tetragonal BaO2 (I4/mmm), (001) surface, 3.5 Å film / LDA (remark: doubtful: it includes the strain energy of another functional's geometry) / surface energy γ: 0.5 J m-2
2H-GaS, 2D sheet, layer count 2 / r²SCAN+D3(BJ) / conduction band minimum below the vacuum level: 3.9 eV
HfTiS4 (P2/m), 2D sheet, layer count 1 / r²SCAN / valence band maximum below the vacuum level: 6.4 eV
Hf3W3C5N (P31m) / PBE (remark: doubtful: it includes the strain energy of another functional's geometry) / HfWN2–HfWC2 mixing energy (P-6m2 endmembers as reference): -35.66 meV/atom